Calculated properties

formula; symmetry; system; functional; remark; result
orthorhombic VNiB3; Cmcm, no. 63; -; r2SCAN meta-GGA; -; formation energy per atom -0.57 eV atom⁻¹
trigonal KY14Zr7Ni14Si14Cl14; P-3, no. 147; -; r2SCAN+rVV10; -; "surface area fraction of the dominant form on the equilibrium crystal shape 86 %; Wulff shape flatness 11.66; particle elongation (Gibbs–Wulff construction) 1"
tetragonal Fe9Co2Cu; P4/mmm, no. 123; -; r2SCAN meta-GGA; -; average volume per atom 11.6 Å³ per atom
tetragonal Ti2IrO6; P42/mnm, no. 136; -; r2SCANh; -; formation energy per atom -2.48 eV atom⁻¹
(110)-oriented orthorhombic Gd3GeO5N surface; Cmc21, no. 36; -; r2SCAN meta-GGA; -; ionization potential (IP) 4.66 eV
antiperovskite Co3SnC; Pm-3m, no. 221; -; r2SCAN meta-GGA; -; "shear modulus 104 GPa; Young's modulus of elasticity 271 GPa"
(10-13)-oriented trigonal LuAgS2 surface; P3m1, no. 156; -; r2SCAN meta-GGA; perhaps lowered by a distortion; surface energy γ 0.55 J m⁻²
(101)-oriented monoclinic Ba4GeO3 surface; P21/m, no. 11; -; RPBE; on (101), N next to Ba, H to Ba and O; "dissociation barrier of adsorbed NH3 (RPBE) 0.33 eV; RPBE transition-state energy for NH3 dissociation -0.11 eV"
Pm2Ti2O7; P21; -; r2SCAN meta-GGA; -; average volume per atom 12.2 Å³ per atom
(110)-oriented tetragonal Zn7Be24GeTe32 surface; P-42m, no. 111; -; r2SCAN meta-GGA; -; surface energy γ 0.34 J m⁻²
monoclinic NiSn(OH)6; P21, no. 4; -; r2SCAN+U; -; "density ρ 4.15 g/cm^3; ΔE vs. competing phases -1 meV per atom"
MnAlSi; P4/nmm; (100) surface; r2SCAN meta-GGA; -; surface energy γ 1.66 J m⁻²
Li2BiSbO6; Pnn2; (010) surface; r2SCAN meta-GGA; -; surface energy γ 1.16 J m⁻²
(211)-oriented cubic Ca2Ir surface; Fm-3m, no. 225; -; r2SCAN+rVV10; -; surface energy γ 0.95 J m⁻²
rhombohedral MgCrN2; R-3m, no. 166; -; r2SCAN meta-GGA; -; "site magnetic moment (max.) 1.89 μ_B; saturation magnetization 0.63 T; energy change from FM to the most stable non-FM ordering 10 meV per magnetic atom"
Na4Sb2O5; Cm; -; DFT (PBEsol); -; "density ρ 4.21 g/cm^3; ΔE vs. competing phases 113 meV per atom"
trigonal NaFe12Sb6; P-31m, no. 162; -; r2SCAN meta-GGA; -; "site magnetic moment (max.) 2.74 μ_B; saturation magnetization 1.12 T; magnitude of the spin polarisation of the Fermi-level density of states 35 %; energy change from FM to the most stable non-FM ordering 17 meV per magnetic atom"
monoclinic Mg16TcAs7N24; Pm, no. 6; -; r2SCANh; -; magnetic moment 0.04 μB per atom
MgInAlS4; Pnma; (100) surface; r2SCAN+rVV10; -; surface energy γ 0.59 J m⁻²
(201)-oriented monoclinic LaNb3O9 surface; C2/m, no. 12; -; DFT (PBEsol); -; ionization potential (IP) 6.02 eV
triclinic Co2Mn4O11; P-1, no. 2; -; r2SCAN+U; -; incompressibility 215 GPa
(10-10)-oriented hexagonal MnGe surface; P63/mmc, no. 194; -; r2SCAN meta-GGA; -; surface energy γ 1.25 J m⁻²
Mg2CoNiIr2; Ama2; -; r2SCAN meta-GGA; -; "site magnetic moment (max.) 1.81 μ_B; saturation magnetization 0.00 T; magnitude of the spin polarisation of the Fermi-level density of states 0.00 %; energy change from FM to the most stable non-FM ordering -30 meV per magnetic atom"
LuNiSn; Pnma; (100) surface, no spin; r2SCAN meta-GGA; -; surface energy γ 1.45 J m⁻²